Calculated properties

DFT (LDA) predicts that Ba3Se2Te (space group P-3m1) (remark: without LO-TO splitting) has a highest zone-center phonon of 151 cm⁻¹.